Relaxed structures from a DFT study of the aqueous cleavage of the Si-H bond of SiH(GeH3)2-H (a cluster model of SiGe) by NH2O⁻; 3 further explicit waters

They can include metastable forms and fragments. Learned potentials proposed many of the starting structures.

The products' complex (2 Ge, 16 H, 1 N, 4 O and 1 Si atoms, charge -1, singlet), relaxed in B3LYP-D4 in a continuum of water:
24
pbc="F F F"
Ge 0.936 -1.816 -1.022
Si 1.044 0.541 -0.528
Ge -0.055 1.044 -2.814
H -0.013 2.479 3.083
O 1.89 0.363 1.04
N 1.218 -0.431 2.029
O -1.391 -1.548 1.879
O -2.674 0.004 -0.172
O -0.31 1.339 0.152
H -0.512 -2.305 -1.279
H 1.548 -2.811 0.005
H 1.686 -2.084 -2.357
H 2.243 1.307 -0.991
H 0.825 0.715 -4.077
H -0.4 2.557 -3.078
H -1.414 0.358 -3.211
H -1.855 0.556 -0.129
H -0.565 1.986 3.26
H 1.208 0.141 2.88
H -0.49 -1.131 1.858
H -2.632 -0.416 -1.045
H 1.85 -1.211 2.235
H -1.888 -1.093 1.168
H -0.25 1.456 1.114

An intermediate (2 Ge, 16 H, 1 N, 4 O and 1 Si atoms, charge -1, singlet), relaxed in B3LYP-D4 in a continuum of water:
24
pbc="F F F"
Ge 1.067 2.009 -1.096
Si 0.639 0.739 0.894
Ge 1.752 2.519 2.349
H 1.682 -0.249 1.318
O -0.28 -0.631 -0.004
N 0.473 -1.519 -0.823
O -1.279 -3.573 -1.392
O -2.409 0.134 -1.506
O -2.068 -2.38 1.129
H 0.7 1.304 -2.43
H 0.257 3.329 -1.066
H 2.554 2.427 -1.214
H -0.647 0.945 1.626
H 3.284 2.789 2.13
H 1.168 3.978 2.305
H 1.709 2.222 3.893
H 0.854 -0.973 -1.606
H 1.286 -1.824 -0.272
H -0.61 -2.835 -1.265
H -1.863 -3.261 -2.099
H -1.642 -0.143 -0.941
H -3.161 -0.359 -1.147
H -1.44 -1.668 0.856
H -2.024 -2.981 0.36

An intermediate (2 Ge, 16 H, 1 N, 4 O and 1 Si atoms, charge -1, singlet), relaxed in B3LYP-D4 in a continuum of water:
24
pbc="F F F"
Ge 0.367 -1.796 -2.234
Si 0.55 -0.298 -0.141
Ge 1.322 1.498 -1.702
H -0.921 0.055 -0.315
O 0.032 -1.84 0.909
N -1.339 -2.006 1.084
O -0.315 3.298 1.072
O -1.485 0.088 2.917
O 0.569 0.762 1.352
H -0.248 -1.207 -3.565
H 1.7 -2.424 -2.803
H -0.51 -3.107 -2.101
H 1.954 -0.815 0.12
H 1.838 2.867 -1.113
H 2.519 1.113 -2.648
H 0.258 2.003 -2.743
H -0.7 0.421 2.393
H -1.69 -1.316 1.794
H -1.851 -1.861 0.198
H 0.198 3.662 0.335
H -2.17 0.764 2.806
H -1.528 -2.963 1.41
H 0.028 2.369 1.166
H 1.423 0.734 1.81
